DFT results

1. Cs2LuAgCl6 (Fm-3m), neutral Lu vacancy, 40-atom cell: r2SCAN+rVV10 M_tot per cell 2.996 μ_B, highest spin magnetic moment among all atomic sites 0.387 μ_B
2. 2H-WTe2 (P63/mmc), As substituting for W, 1 in 8: r²SCAN (remark: doubtful) M_tot per cell 0.330 μ_B, highest spin magnetic moment among all atomic sites 0.109 μ_B
3. wolframite-type magnesium molybdate, Ag dopant on a Mo site (Ag(Mo)), dopant: Ag, 25%: MS1 M_tot per cell 1 μ_B, highest spin magnetic moment among all atomic sites 0.396 μ_B
4. tetragonal Ag2HgO4 (No. 88), Cd dopant on an Ag site (Cd(Ag)), substitution level 1/8: r2SCAN+D4 M_tot per cell 1 μ_B, highest spin magnetic moment among all atomic sites 0.201 μ_B